{"compound": "In2Al2NP3", "space_group": "Amm2, No. 38", "method": "GFN1-xTB (tight binding)", "volume [Å³ per atom]": 21.4}